We ran rev-vdW-DF2 on SnC<sub>11</sub> (space group P-6m2) and found that its density is 3.082 g/cm³, its mean distance to the nearest neighbour is 1.606 Å, its lattice constant a is 2.782 Å, its lattice constant c is 20.16 Å and its mean distance from the Sn site to its 3 nearest neighbours is 1.606 Å.
We ran DFT (r2SCAN) on TaVO<sub>5</sub> (space group Cmcm) and found that its density is 4.665 g/cm³, its mean distance to the nearest neighbour is 1.810 Å, its lattice constant a is 7.005 Å, its lattice constant b is 8.953 Å, its lattice constant c is 7.081 Å and its mean distance from the V site to its 5 nearest neighbours is 1.777 Å.